HSE06 on r2SCAN geometries predicts that an O atom (bonded to 3 Ga; 2.80 Å from the defect) at an O vacancy (charge +2; the missing O was bonded to 1 In and 2 Ga; nearest metals Ga at 2.2 Å, In at 2.3 Å, Ga at 2.7 Å, Ga at 2.9 Å and Ga at 3.3 Å) in amorphous In-Ga oxide (In:Ga = 1:5) (remark: such values missed their lab check; a learned potential made the glass) has a quadrupole coupling C_Q of ¹⁷O of 4.83 MHz.
LAK on r2SCAN geometries gives an O atom (bonded to 1 Ga and 2 Zn; 3.04 Å from the defect) at an O vacancy holding one H (charge -1; as H on metal; the missing O was bonded to 4 Zn; nearest metals Zn at 1.9 Å, Zn at 2.0 Å, Zn at 2.1 Å, Zn at 2.2 Å and Zn at 3.4 Å) in amorphous Ga-Zn oxide (Ga:Zn = 1:5) (remark: such values missed their lab check; a learned potential made the glass; it may ionize in a larger cell; metals trap two of the electrons, and in HSE06 such forms are almost never as stable as charge +1) a quadrupole coupling C_Q of ¹⁷O of 5.07 MHz.
LAK on r2SCAN geometries gives an O atom (bonded to 2 Ga and 1 Zn; 3.88 Å from the defect) at interstitial H (charge -1; as a hydroxyl; nearest metals Zn at 2.4 Å, Zn at 2.5 Å, Zn at 2.5 Å, Ga at 2.5 Å and Zn at 2.9 Å) in amorphous In-Ga-Zn-O (In:Ga:Zn = 1:1:2) (remark: such values missed their lab check; a learned potential made the glass; it may ionize in a larger cell; metals trap two of the electrons, and in HSE06 such forms are almost never as stable as charge +1) a quadrupole coupling C_Q of ¹⁷O of 4.97 MHz.
r2SCAN meta-GGA gives an O atom (bonded to 2 In and 1 Ga; 1.44 Å from the defect) at interstitial H (charge +1; as a hydroxyl; nearest metals Ga at 2.4 Å, Ga at 2.7 Å, In at 2.8 Å, In at 2.8 Å and In at 2.8 Å) in amorphous In-Ga oxide (In:Ga = 1:1) (remark: such values missed their lab check; a learned potential made the glass) a quadrupole coupling C_Q of ¹⁷O of 2.44 MHz and a field-gradient asymmetry η of 0.78.
r2SCAN meta-GGA predicts that an O atom (bonded to 1 In and 3 Ga; 3.99 Å from the defect) at an O vacancy (charge +2; the missing O was bonded to 2 In and 2 Ga; nearest metals Ga at 2.2 Å, In at 2.4 Å, In at 2.5 Å, Ga at 3.0 Å and Ga at 3.3 Å) in amorphous In-Ga-Zn oxide (In:Ga:Zn = 2:3:1) (remark: such values missed their lab check; a learned potential made the glass) has a quadrupole coupling C_Q of ¹⁷O of 2.98 MHz and a field-gradient asymmetry η of 0.36.
r2SCAN meta-GGA predicts that an O atom (bonded to 3 In and 1 Zn; 3.62 Å from the defect) at an O vacancy holding one H (charge +1; as H on metal; the missing O was bonded to 1 In and 2 Zn; nearest metals Zn at 1.9 Å, In at 1.9 Å, Zn at 2.4 Å, In at 3.4 Å and In at 3.5 Å) in amorphous InZnO_x (In/Zn = 2/1) (remark: such values missed their lab check; a learned potential made the glass; the sign means little, as η is near 1) has a quadrupole coupling C_Q of ¹⁷O of 0.97 MHz and a field-gradient asymmetry η of 0.97.
HSE06 on r2SCAN geometries gives an O atom (bonded to 1 In, 1 Ga and 1 Zn at 1.84 to 2.11 Å) in amorphous In-Ga-Zn-O (In:Ga:Zn = 2:1:2) (quenched sample no. 5, free of defects) (remark: such values missed their lab check; a learned potential made the glass) a quadrupole coupling C_Q of ¹⁷O of 5.80 MHz.
HSE06 on r2SCAN geometries predicts that an O atom (bonded to 2 In, 1 Ga and 1 Zn; 3.34 Å from the defect) at an O vacancy (charge +2; the missing O was bonded to 2 In and 1 Ga; nearest metals Ga at 2.1 Å, In at 2.4 Å, In at 2.4 Å, In at 3.5 Å and Ga at 3.7 Å) in amorphous In-Ga-Zn-O (In:Ga:Zn = 3:2:1) (remark: such values missed their lab check; a learned potential made the glass) has a quadrupole coupling C_Q of ¹⁷O of 3.60 MHz.
HSE06 on r2SCAN geometries gives an O atom (bonded to 3 In and 1 Zn; 2.70 Å from the defect) at an O vacancy holding one H (charge -1; as H on metal; the missing O was bonded to 3 In and 1 Zn; nearest metals Zn at 2.1 Å, In at 2.3 Å, In at 2.5 Å, In at 2.5 Å and In at 2.8 Å) in amorphous InGaZnO4 of low density (5.53 g/cm³) (remark: such values missed their lab check; a learned potential made the glass; it may ionize in a larger cell; metals trap two of the electrons, and in HSE06 such forms are almost never as stable as charge +1) a quadrupole coupling C_Q of ¹⁷O of -2.97 MHz.
HSE06 on r2SCAN geometries gives an O atom (bonded to 3 Ga; 3.80 Å from the defect) at interstitial H (charge -1; as a hydroxyl; nearest metals Zn at 2.3 Å, Ga at 2.4 Å, Zn at 2.9 Å, Ga at 2.9 Å and Ga at 3.1 Å) in amorphous Ga-Zn oxide (Ga:Zn = 2:1) (remark: such values missed their lab check; a learned potential made the glass; metals trap two of the electrons; includes a lasting rearrangement of the glass) a quadrupole coupling C_Q of ¹⁷O of 6.12 MHz.
r2SCAN meta-GGA predicts that an O atom (bonded to 2 In and 2 Zn; 2.90 Å from the defect) at an O vacancy (charge +2; the missing O was bonded to 1 In and 2 Zn; nearest metals In at 2.2 Å, Zn at 2.3 Å, Zn at 2.5 Å, In at 3.2 Å and In at 3.7 Å) in amorphous InZnO_x (In/Zn = 5/1) (remark: such values missed their lab check; a learned potential made the glass) has a quadrupole coupling C_Q of ¹⁷O of 2.82 MHz and a field-gradient asymmetry η of 0.08.
HSE06 on r2SCAN geometries predicts that an O atom (bonded to 3 In and 1 Zn at 1.94 to 2.47 Å) in amorphous InZnO_x (In/Zn = 1/2) (quenched sample no. 7, free of defects) (remark: such values missed their lab check; a learned potential made the glass) has a quadrupole coupling C_Q of ¹⁷O of 2.97 MHz.
r2SCAN meta-GGA predicts that an O atom (bonded to 3 Ga at 1.80 to 1.92 Å) in Ga2O3 in the amorphous state (quenched sample no. 5, free of defects) (remark: such values missed their lab check; a learned potential made the glass) has a quadrupole coupling C_Q of ¹⁷O of 4.89 MHz and a field-gradient asymmetry η of 0.27.
HSE06 on r2SCAN geometries gives an O atom (neighbours Zn at 1.93 Å (which has 4 O), Ga at 1.96 Å (4 O), In at 2.14 Å (5 O), In at 2.58 Å (6 O); 2.04 Å from the defect) at an O vacancy with one H 3.9 Å away (charge -1; as H on metal; the missing O was bonded to 1 In, 2 Ga and 1 Zn; the metals nearest to the vacant site are Ga at 1.8 Å, In at 2.0 Å, In at 2.2 Å, Zn at 2.5 Å and In at 3.2 Å) in amorphous In-Ga-Zn-O (In:Ga:Zn = 1:2:1) (remark: such values missed their lab check; a learned potential made the glass; the structure isn't a minimum in HSE06; metals trap two of the electrons, and in HSE06 such forms are almost never as stable as charge +1) a quadrupole coupling C_Q of ¹⁷O of 3.74 MHz and a field-gradient asymmetry η of 0.60.
r2SCAN meta-GGA predicts that an O atom (bonded to 3 In; 3.10 Å from the defect) at interstitial H (charge +1; as a hydroxyl; nearest metals Ga at 2.6 Å, In at 2.6 Å, In at 2.8 Å, In at 3.0 Å and In at 3.3 Å) in amorphous In-Ga-Zn oxide (In:Ga:Zn = 4:1:1) (remark: such values missed their lab check; a learned potential made the glass; the structure isn't a minimum in HSE06; includes a lasting rearrangement of the glass) has a quadrupole coupling C_Q of ¹⁷O of 4.13 MHz and a field-gradient asymmetry η of 0.18.
r2SCAN meta-GGA predicts that an O atom (bonded to 3 Ga; 3.24 Å from the defect) at an O vacancy (charge 0; the missing O was bonded to 2 Ga and 1 Zn; nearest metals Ga at 1.6 Å, Ga at 1.6 Å, Zn at 2.3 Å, Ga at 2.9 Å and Ga at 3.2 Å) in amorphous Ga-Zn oxide (Ga:Zn = 5:1) (remark: such values missed their lab check; a learned potential made the glass) has a quadrupole coupling C_Q of ¹⁷O of 5.61 MHz and a field-gradient asymmetry η of 0.58.
LAK on r2SCAN geometries gives an O atom (bonded to 2 In and 1 Zn; 3.57 Å from the defect) at an O vacancy (charge 0; the missing O was bonded to 3 In and 1 Zn; nearest metals In at 1.8 Å, In at 2.0 Å, Zn at 2.5 Å, In at 2.7 Å and In at 3.5 Å) in amorphous InZnO_x (In/Zn = 1/3) (remark: such values missed their lab check; a learned potential made the glass; it may ionize in a larger cell) a quadrupole coupling C_Q of ¹⁷O of 4.52 MHz.
HSE06 on r2SCAN geometries predicts that an O atom (bonded to 1 Ga and 3 Zn; 3.47 Å from the defect) at an O vacancy (charge +2; the missing O was bonded to 1 Ga and 3 Zn; nearest metals Zn at 2.1 Å, Ga at 2.3 Å, Zn at 2.5 Å, Zn at 2.7 Å and Zn at 2.9 Å) in amorphous GaZnO_x (Ga/Zn = 1/2) (remark: such values missed their lab check; a learned potential made the glass; includes a lasting rearrangement of the glass) has a quadrupole coupling C_Q of ¹⁷O of 3.30 MHz.
HSE06 on r2SCAN geometries predicts that an O atom (bonded to 1 In and 2 Ga; 2.95 Å from the defect) at an O vacancy (charge +2; the missing O was bonded to 2 Ga; nearest metals Ga at 1.9 Å, Ga at 2.7 Å, Ga at 2.8 Å, In at 2.8 Å and Ga at 3.1 Å) in amorphous InGaO_x (In/Ga = 1/2) (remark: such values missed their lab check; a learned potential made the glass) has a quadrupole coupling C_Q of ¹⁷O of 4.75 MHz.
LAK on r2SCAN geometries gives an O atom (bonded to 1 Ga and 2 Zn; 3.53 Å from the defect) at interstitial H (charge -1; as H on metal; nearest metals Zn at 1.6 Å, Zn at 1.8 Å, Ga at 3.1 Å, Ga at 3.2 Å and Zn at 3.3 Å) in amorphous Ga-Zn oxide (Ga:Zn = 1:1) (remark: such values missed their lab check; a learned potential made the glass; usually not the lowest form at this charge) a quadrupole coupling C_Q of ¹⁷O of 4.48 MHz.
HSE06 on r2SCAN geometries predicts that an O atom (bonded to 1 Ga and 2 Zn; 3.03 Å from the defect) at an O vacancy (charge 0; the missing O was bonded to 4 Zn; nearest metals Zn at 1.6 Å, Zn at 1.8 Å, Zn at 1.9 Å, Zn at 2.6 Å and Ga at 3.5 Å) in amorphous In-Ga-Zn-O (In:Ga:Zn = 1:3:6) (remark: such values missed their lab check; a learned potential made the glass) has a quadrupole coupling C_Q of ¹⁷O of 4.77 MHz.
HSE06 on r2SCAN geometries predicts that an O atom (bonded to 3 In and 1 Zn; 3.40 Å from the defect) at an O vacancy with one H 4.0 Å away (charge -1; as H on metal; the missing O was bonded to 2 In and 2 Zn; the metals nearest to the vacant site are Ga at 1.6 Å, In at 1.6 Å, Zn at 2.1 Å, Ga at 3.2 Å and Zn at 3.4 Å) in amorphous In-Ga-Zn-O (In:Ga:Zn = 3:1:1) (remark: such values missed their lab check; a learned potential made the glass; it may ionize in a larger cell; metals trap two of the electrons, and in HSE06 such forms are almost never as stable as charge +1) has a quadrupole coupling C_Q of ¹⁷O of -1.89 MHz.
HSE06 on r2SCAN geometries gives an O atom (neighbours Ga at 1.91 Å (which has 4 O), Zn at 2.00 Å (3 O), In at 2.13 Å (5 O); 2.35 Å from the defect) at an O vacancy with one H 3.7 Å away (charge -1; as H on metal; the missing O was bonded to 1 In, 1 Ga and 2 Zn; the metals nearest to the vacant site are Zn at 1.6 Å, In at 2.0 Å, In at 2.2 Å, Zn at 2.3 Å and Ga at 3.0 Å) in amorphous In-Ga-Zn oxide (In:Ga:Zn = 4:2:3) (remark: such values missed their lab check; a learned potential made the glass; it may ionize in a larger cell; metals trap two of the electrons, and in HSE06 such forms are almost never as stable as charge +1) a quadrupole coupling C_Q of ¹⁷O of 5.15 MHz and a field-gradient asymmetry η of 0.68.
HSE06 on r2SCAN geometries predicts that an O atom (bonded to 2 In and 1 Ga at 1.85 to 2.09 Å) in amorphous InGaO_x (In/Ga = 2/1) (quenched sample no. 8, free of defects) (remark: such values missed their lab check; a learned potential made the glass) has a quadrupole coupling C_Q of ¹⁷O of 5.59 MHz.